{"compound": "orthorhombic C8H6CdCl2N4", "space_group": "Cmcm", "system": "n-type conduction", "method": "HSE06 + spin-orbit coupling", "Seebeck coefficient at 600 K (doping 1e+18 per cm³) [μV/K]": -734, "Seebeck coefficient at 600 K (doping 1e+19 per cm³) [μV/K]": -536, "Seebeck coefficient at 600 K (doping 1e+20 per cm³) [μV/K]": -337, "Seebeck coefficient at 600 K (doping 1e+21 per cm³) [μV/K]": -132}
{"compound": "orthorhombic SnBa2", "space_group": "Pnma", "system": "p-type carriers", "method": "HSE06 + spin-orbit coupling", "Seebeck coefficient at 600 K (doping 1e+18 per cm³) [μV/K]": 219, "Seebeck coefficient at 600 K (doping 1e+19 per cm³) [μV/K]": 314, "Seebeck coefficient at 600 K (doping 1e+20 per cm³) [μV/K]": 154, "Seebeck coefficient at 600 K (doping 1e+21 per cm³) [μV/K]": 74}
{"compound": "monoclinic Sc3LaS6", "space_group": "P21/m", "system": "n-type conduction", "method": "r²SCAN + spin-orbit coupling", "remark": "The undoped crystal's own electrons and holes change the coefficient by 10 μV/K or more up to 10¹⁸ per cm³ at 900 K, and the second set's often at heavier doping and lower temperature too. Those values hang on the gap, and on giving electrons and holes the same relaxation time. r2SCAN usually makes a gap too narrow. HSE06 gives these bands a gap of 1.45 eV", "Seebeck coefficient at 600 K (doping 1e+18 per cm³) [μV/K]": -562, "Seebeck coefficient at 600 K (doping 1e+19 per cm³) [μV/K]": -365, "Seebeck coefficient at 600 K (doping 1e+20 per cm³) [μV/K]": -176, "Seebeck coefficient at 600 K (doping 1e+21 per cm³) [μV/K]": -38}
{"compound": "triclinic Ta2Mg2O7", "space_group": "P-1", "system": "n-type conduction", "method": "r²SCAN + spin-orbit coupling", "Seebeck coefficient at 600 K (doping 1e+18 per cm³) [μV/K]": -737, "Seebeck coefficient at 600 K (doping 1e+19 per cm³) [μV/K]": -539, "Seebeck coefficient at 600 K (doping 1e+20 per cm³) [μV/K]": -343, "Seebeck coefficient at 600 K (doping 1e+21 per cm³) [μV/K]": -163}
{"compound": "α-thorium tetrachloride", "system": "p-type carriers", "method": "HSE06 + spin-orbit coupling", "Seebeck coefficient at 600 K (doping 1e+18 per cm³) [μV/K]": 594, "Seebeck coefficient at 600 K (doping 1e+19 per cm³) [μV/K]": 397, "Seebeck coefficient at 600 K (doping 1e+20 per cm³) [μV/K]": 211, "Seebeck coefficient at 600 K (doping 1e+21 per cm³) [μV/K]": 88}
{"compound": "trigonal ScAgP2S6", "space_group": "P-31c", "system": "p-type carriers", "method": "HSE06 + spin-orbit coupling", "Seebeck coefficient at 600 K (doping 1e+18 per cm³) [μV/K]": 801, "Seebeck coefficient at 600 K (doping 1e+19 per cm³) [μV/K]": 602, "Seebeck coefficient at 600 K (doping 1e+20 per cm³) [μV/K]": 404, "Seebeck coefficient at 600 K (doping 1e+21 per cm³) [μV/K]": 207}
{"compound": "monoclinic NbLi2O3", "space_group": "C2/m", "system": "p-type carriers", "method": "r²SCAN + spin-orbit coupling", "remark": "The undoped crystal's own electrons and holes change the coefficient by 10 μV/K or more up to 10¹⁸ per cm³ at 600 K and up to 10¹⁹ at 900 K, and the second set's often at heavier doping and lower temperature too. Those values hang on the gap, and on giving electrons and holes the same relaxation time. r2SCAN usually makes a gap too narrow. HSE06 gives these bands a gap of 1.64 eV", "Seebeck coefficient at 600 K (doping 1e+18 per cm³) [μV/K]": 626, "Seebeck coefficient at 600 K (doping 1e+19 per cm³) [μV/K]": 531, "Seebeck coefficient at 600 K (doping 1e+20 per cm³) [μV/K]": 336, "Seebeck coefficient at 600 K (doping 1e+21 per cm³) [μV/K]": 158}
{"compound": "Ag2ZnSnTe4", "space_group": "I-4", "system": "holes", "method": "HSE06 + spin-orbit coupling", "Seebeck coefficient at 600 K (doping 1e+18 per cm³) [μV/K]": 528, "Seebeck coefficient at 600 K (doping 1e+19 per cm³) [μV/K]": 335, "Seebeck coefficient at 600 K (doping 1e+20 per cm³) [μV/K]": 163, "Seebeck coefficient at 600 K (doping 1e+21 per cm³) [μV/K]": 57}
{"compound": "monoclinic Sb2OTe2", "space_group": "C2/m", "system": "p-type carriers", "method": "HSE06 + spin-orbit coupling", "Seebeck coefficient at 600 K (doping 1e+18 per cm³) [μV/K]": -115, "Seebeck coefficient at 600 K (doping 1e+19 per cm³) [μV/K]": 216, "Seebeck coefficient at 600 K (doping 1e+20 per cm³) [μV/K]": 252, "Seebeck coefficient at 600 K (doping 1e+21 per cm³) [μV/K]": 74}
{"compound": "trigonal KNaTeO3·3H2O", "space_group": "P31c", "system": "n-type conduction", "method": "r²SCAN + spin-orbit coupling", "Seebeck coefficient at 600 K (doping 1e+18 per cm³) [μV/K]": -714, "Seebeck coefficient at 600 K (doping 1e+19 per cm³) [μV/K]": -516, "Seebeck coefficient at 600 K (doping 1e+20 per cm³) [μV/K]": -318, "Seebeck coefficient at 600 K (doping 1e+21 per cm³) [μV/K]": -123}
{"compound": "monoclinic ThCu2K2S4", "space_group": "C2/m", "system": "p-type carriers", "method": "HSE06 + spin-orbit coupling", "Seebeck coefficient at 600 K (doping 1e+18 per cm³) [μV/K]": 658, "Seebeck coefficient at 600 K (doping 1e+19 per cm³) [μV/K]": 460, "Seebeck coefficient at 600 K (doping 1e+20 per cm³) [μV/K]": 262, "Seebeck coefficient at 600 K (doping 1e+21 per cm³) [μV/K]": 74}
{"compound": "CdZn4Se5", "space_group": "R3m", "system": "electrons", "method": "r²SCAN + spin-orbit coupling", "Seebeck coefficient at 600 K (doping 1e+18 per cm³) [μV/K]": -316, "Seebeck coefficient at 600 K (doping 1e+19 per cm³) [μV/K]": -140, "Seebeck coefficient at 600 K (doping 1e+20 per cm³) [μV/K]": -42}
{"compound": "monoclinic silver yttrium molybdate", "space_group": "C2/m", "system": "p-type carriers", "method": "HSE06 + spin-orbit coupling", "Seebeck coefficient at 600 K (doping 1e+18 per cm³) [μV/K]": 734, "Seebeck coefficient at 600 K (doping 1e+19 per cm³) [μV/K]": 536, "Seebeck coefficient at 600 K (doping 1e+20 per cm³) [μV/K]": 338, "Seebeck coefficient at 600 K (doping 1e+21 per cm³) [μV/K]": 140}
{"compound": "BaSrAs2", "space_group": "P-62m", "system": "electrons", "method": "HSE06 + spin-orbit coupling", "Seebeck coefficient at 600 K (doping 1e+18 per cm³) [μV/K]": -570, "Seebeck coefficient at 600 K (doping 1e+19 per cm³) [μV/K]": -376, "Seebeck coefficient at 600 K (doping 1e+20 per cm³) [μV/K]": -211, "Seebeck coefficient at 600 K (doping 1e+21 per cm³) [μV/K]": -74}
{"compound": "BaVO2(PO4)", "space_group": "P21/c", "system": "electrons", "method": "r²SCAN + spin-orbit coupling", "remark": "The electrons are so heavy that they may hop rather than move in bands, which the calculation assumes", "Seebeck coefficient at 600 K (doping 1e+18 per cm³) [μV/K]": -765, "Seebeck coefficient at 600 K (doping 1e+19 per cm³) [μV/K]": -567, "Seebeck coefficient at 600 K (doping 1e+20 per cm³) [μV/K]": -368, "Seebeck coefficient at 600 K (doping 1e+21 per cm³) [μV/K]": -164}
{"compound": "cubic tungsten trioxide", "space_group": "Im-3", "system": "p-type carriers", "method": "r²SCAN + spin-orbit coupling", "remark": "The undoped crystal's own electrons and holes change the coefficient by 10 μV/K or more up to 10¹⁹ per cm³ at 900 K, and the second set's often at heavier doping and lower temperature too. Those values, of which some even have their sign reversed, hang on the gap, and on giving electrons and holes the same relaxation time. r2SCAN usually makes a gap too narrow. HSE06 gives these bands a gap of 1.89 eV", "Seebeck coefficient at 600 K (doping 1e+18 per cm³) [μV/K]": 874, "Seebeck coefficient at 600 K (doping 1e+19 per cm³) [μV/K]": 677, "Seebeck coefficient at 600 K (doping 1e+20 per cm³) [μV/K]": 479, "Seebeck coefficient at 600 K (doping 1e+21 per cm³) [μV/K]": 280}
{"compound": "chalcopyrite SnBeAs2", "space_group": "I-42d", "system": "n-type conduction", "method": "HSE06 + spin-orbit coupling", "Seebeck coefficient at 600 K (doping 1e+18 per cm³) [μV/K]": -555, "Seebeck coefficient at 600 K (doping 1e+19 per cm³) [μV/K]": -359, "Seebeck coefficient at 600 K (doping 1e+20 per cm³) [μV/K]": -188, "Seebeck coefficient at 600 K (doping 1e+21 per cm³) [μV/K]": -98}
{"compound": "Y2Pt2O7", "space_group": "Fd-3m", "system": "holes", "method": "HSE06 + spin-orbit coupling", "remark": "The holes are so heavy that they may hop rather than move in bands, which the calculation assumes", "Seebeck coefficient at 600 K (doping 1e+18 per cm³) [μV/K]": 834, "Seebeck coefficient at 600 K (doping 1e+19 per cm³) [μV/K]": 636, "Seebeck coefficient at 600 K (doping 1e+20 per cm³) [μV/K]": 438, "Seebeck coefficient at 600 K (doping 1e+21 per cm³) [μV/K]": 240}
{"compound": "TcP3", "space_group": "Pnma", "system": "holes", "method": "HSE06 + spin-orbit coupling", "Seebeck coefficient at 600 K (doping 1e+18 per cm³) [μV/K]": 653, "Seebeck coefficient at 600 K (doping 1e+19 per cm³) [μV/K]": 456, "Seebeck coefficient at 600 K (doping 1e+20 per cm³) [μV/K]": 265, "Seebeck coefficient at 600 K (doping 1e+21 per cm³) [μV/K]": 111}
{"compound": "monoclinic thallium(III) selenide", "space_group": "C2/c", "system": "n-type conduction", "method": "HSE06 + spin-orbit coupling", "Seebeck coefficient at 600 K (doping 1e+18 per cm³) [μV/K]": -524, "Seebeck coefficient at 600 K (doping 1e+19 per cm³) [μV/K]": -332, "Seebeck coefficient at 600 K (doping 1e+20 per cm³) [μV/K]": -170, "Seebeck coefficient at 600 K (doping 1e+21 per cm³) [μV/K]": -69}
{"compound": "trigonal P2TeO6F2", "space_group": "P-3", "system": "p-type carriers", "method": "HSE06 + spin-orbit coupling", "Seebeck coefficient at 600 K (doping 1e+18 per cm³) [μV/K]": 729, "Seebeck coefficient at 600 K (doping 1e+19 per cm³) [μV/K]": 531, "Seebeck coefficient at 600 K (doping 1e+20 per cm³) [μV/K]": 334, "Seebeck coefficient at 600 K (doping 1e+21 per cm³) [μV/K]": 151}
{"compound": "monoclinic MgY2F8", "space_group": "C2/m", "system": "n-type conduction", "method": "r²SCAN + spin-orbit coupling", "Seebeck coefficient at 600 K (doping 1e+18 per cm³) [μV/K]": -665, "Seebeck coefficient at 600 K (doping 1e+19 per cm³) [μV/K]": -469, "Seebeck coefficient at 600 K (doping 1e+20 per cm³) [μV/K]": -286, "Seebeck coefficient at 600 K (doping 1e+21 per cm³) [μV/K]": -155}
{"compound": "triclinic SrZrP2O8", "space_group": "P-1", "system": "n-type conduction", "method": "HSE06 + spin-orbit coupling", "remark": "The electrons are so heavy that they may hop rather than move in bands, which the calculation assumes", "Seebeck coefficient at 600 K (doping 1e+18 per cm³) [μV/K]": -783, "Seebeck coefficient at 600 K (doping 1e+19 per cm³) [μV/K]": -584, "Seebeck coefficient at 600 K (doping 1e+20 per cm³) [μV/K]": -386, "Seebeck coefficient at 600 K (doping 1e+21 per cm³) [μV/K]": -188}
{"compound": "monoclinic TiYO3F", "space_group": "C2/m", "system": "p-type carriers", "method": "HSE06 + spin-orbit coupling", "Seebeck coefficient at 600 K (doping 1e+18 per cm³) [μV/K]": 833, "Seebeck coefficient at 600 K (doping 1e+19 per cm³) [μV/K]": 635, "Seebeck coefficient at 600 K (doping 1e+20 per cm³) [μV/K]": 436, "Seebeck coefficient at 600 K (doping 1e+21 per cm³) [μV/K]": 239}